First-principles data

[DFT-r2SCAN] Na2LiSi3B3 in P63/mcm, face: (0 0 1): weighted surface energy γ̄ (Wulff shape) = 1.05 J m⁻², percentage area of the main crystallographic form in the equilibrium habit = 40 %, flatness of the equilibrium crystal habit = 2.1, crystal elongation from the Wulff construction = 1, Wadell sphericity of the Wulff polyhedron = 0.85, formation energy ΔE_f for a 5 nm crystallite = 0.085 eV atom⁻¹
[DFT-r2SCAN] Bi4Si3O12 in I-43d: weighted surface energy γ̄ (Wulff shape) = 0.87 J m⁻², flatness of the equilibrium crystal habit = 1, crystal elongation from the Wulff construction = 1, Wadell sphericity of the Wulff polyhedron = 0.93, formation energy ΔE_f for a 5 nm crystallite = -2.079 eV atom⁻¹
[DFT-PBEsol] vanadium rhenium sulfide (V5Re4S) in Cmcm: weighted surface energy γ̄ (Wulff shape) = 2.45 J m⁻², percentage area of the main crystallographic form in the equilibrium habit = 44 %, flatness of the equilibrium crystal habit = 1.84, crystal elongation from the Wulff construction = 1.05, Wadell sphericity of the Wulff polyhedron = 0.85, formation energy ΔE_f for a 5 nm crystallite = -0.158 eV atom⁻¹
[DFT-r2SCAN] CaGe2O5 in Pbca (remark: with most of the surface rearranged): weighted surface energy γ̄ (Wulff shape) = 0.77 J m⁻², percentage area of the main crystallographic form in the equilibrium habit = 43 %, crystal elongation from the Wulff construction = 1.01, Wadell sphericity of the Wulff polyhedron = 0.84, formation energy ΔE_f for a 5 nm crystallite = -2.124 eV atom⁻¹
[DFT-r2SCAN] hafnium nitride (Hf8N) in P2/m, face: (0 0 1): weighted surface energy γ̄ (Wulff shape) = 2.05 J m⁻², percentage area of the main crystallographic form in the equilibrium habit = 17 %, flatness of the equilibrium crystal habit = 1.04, crystal elongation from the Wulff construction = 1.03, Wadell sphericity of the Wulff polyhedron = 0.95, formation energy ΔE_f for a 5 nm crystallite = -0.136 eV atom⁻¹
[DFT-r2SCAN] scandium aluminum boride (ScAl2B4) in R-3m: weighted surface energy γ̄ (Wulff shape) = 1.68 J m⁻², percentage area of the main crystallographic form in the equilibrium habit = 26 %, flatness of the equilibrium crystal habit = 1.49, crystal elongation from the Wulff construction = 1, Wadell sphericity of the Wulff polyhedron = 0.93, formation energy ΔE_f for a 5 nm crystallite = -0.258 eV atom⁻¹
[r²SCAN+rVV10] Hg2Al2Te5 in C2: weighted surface energy γ̄ (Wulff shape) = 0.41 J m⁻²
[r²SCAN+rVV10] SrSiF in R-3m: weighted surface energy γ̄ (Wulff shape) = 0.68 J m⁻², percentage area of the main crystallographic form in the equilibrium habit = 30 %, flatness of the equilibrium crystal habit = 1.32, crystal elongation from the Wulff construction = 1, Wadell sphericity of the Wulff polyhedron = 0.92, formation energy ΔE_f for a 5 nm crystallite = -2.212 eV atom⁻¹